Computed values

Sr2MoO4 in Cmce; r2SCAN+U; largest atom-resolved magnetic moment: 1.01 μ_B; saturation magnetisation μ_0M_s: 0.00 T; energetic preference for ferromagnetism over the lowest-lying alternative ordering: -84 meV per magnetic atom
BaRhHf7O16 in P1; r2SCAN0 (remark: the magnetic order is undecided); largest atom-resolved magnetic moment: 0.67 μ_B; saturation magnetisation μ_0M_s: 0.04 T